A15 V$_3$Ge was studied in PBEsol (remark: doubtful: it includes the strain energy of another functional's geometry), where its ΔH$_f$ equals -0.3 eV atom⁻¹. Measurements on it find a formation enthalpy of -141.2 kJ/mol (cubic, 298 K).
ordered W$_{0.5}$Mo$_{0.5}$O$_3$ (No. 225) was studied in HSE06@PBE (remark: doubtful: the smearing may have much effect on the result), where its calculated energy gap equals 1.8 eV.
ordered W$_{0.5}$Mo$_{0.5}$Ge$_{0.5}$Si$_{1.5}$ (No. 38) (+1% uniaxial strain parallel to [100]) was studied in PBE (remark: doubtful), where its DOS within ~0.2 eV of E$_F$ equals 0.111 states/eV per atom.
ordered SnS$_{0.75}$Se$_{0.5}$Te$_{0.75}$ (No. 6) (-2.4% uniaxial strain parallel to [010]) was studied in optB86b-vdW, where its DOS within ~0.4 eV of E$_F$ equals 0.315 states/eV per atom.
Within PBEsol, sarcopside-type Ni$_3$P$_2$O$_8$ (ε = +3% along [010], all other strain components zero) (remark: doubtful) is found to have a direction-averaged hole mass m$_h$ (harmonic mean) of 1.879 m₀.
Within SevenNet-0 (machine-learned potential), MgCd$_3$Zn$_2$O$_6$ (No. 156) is found to have a ΔH$_f$ of -1.4 eV atom⁻¹.
A two-dimensional crystal of WS$_2$ (+0.5% in-plane biaxial strain) was studied in PBE, where its conduction-band effective mass equals 0.30 m₀.
Within PBE+U, Bi$_6$Fe$_2$Ti$_3$O$_{18}$ (No. 8) is found to have an a of 5.734 Å, a cell length b of 5.569 Å, a cell length c of 24.87 Å and a β (conventional cell) of 95.50 degrees.
Within HSE06@PBE, LiCl (P63mc) (+4.5% shear strain between [0001] and [11-20]) is found to have a calculated energy gap of 7.3 eV. In the lab, unstrained LiCl (rock salt, Fm-3m) shows a band gap of 9.4 eV (mostly low-temperature values).
H$_4$FeO$_2$Cl$_2$ (No. 12) was studied in HSE03, where its maximum site-projected spin moment equals 3.655 Bohr magnetons.
Within HSE06@PBE, rock salt SrS (No. 225) (under 4.5 GPa pressure) is found to have a calculated direct gap E$_g$,dir of 3.910 eV. In experiments on SrS (NaCl structure, Fm-3m) at ambient pressure, the smallest direct gap is 4.83 eV (2 K, at X).
Within RPBE, a two-dimensional crystal of GaS (uniaxial strain ε$_{yy}$ = +1%, y in-plane and ⊥ shortest lattice vector) is found to have a lowest optical phonon frequency at Γ (imaginary shown as negative) of 68.39 cm-1.
Within PBEsol, ordered Hf$_{0.5}$Zr$_{0.5}$O$_2$ (No. 115) is found to have an a of 3.569 Å, a cell length c of 5.154 Å, a theoretical density of 8.440 g/cm3 and a mean distance to the closest neighbouring atom of 2.067 Å.
ordered Ga$_{0.5}$Al$_{0.5}$Sb (No. 8) ((001) biaxial strain, ε$_∥$ = +2.4%, ε$_⊥$ = 0) was studied in r2SCAN, where its calculated direct gap E$_g$,dir equals 0.499 eV.
BaCaHf2O6 (P4/mmm) (at 9 GPa) was studied in r2SCAN, where its volume equals 13 Å³ per atom.
Within TPSS, β-LiAl (Fd-3m) (+3% uniaxial strain along [001]) is found to have a calculated energy gap of 0.0 eV. Measurements on unstrained LiAl (NaTl type, Fd-3m) find a band gap of 0 eV (metallic, no gap).